Calculated properties

crystal & space group & method & remark & result \\
\hline
tetragonal V$_5$RhIn$_2$ & P-4m2 & MACE-MPA-0 (machine-learned potential) & - & incompressibility 129 GPa \\
Rh3Ni3Ag2Al8 & P4/mmm & BEEF-vdW & - & density of states within about 0.4 eV of the Fermi energy 0.422 states/eV per atom \\
tetragonal LaFeIrSn$_2$ & I-4m2 & MS-PBEl & not the ground state & net magnetization 0.51 μ_B/atom \\
orthorhombic LiUFe$_4$As$_4$ & Cmmm & PET-OMat-S (machine-learned potential) & - & average volume per atom 15.5 Å³ per atom \\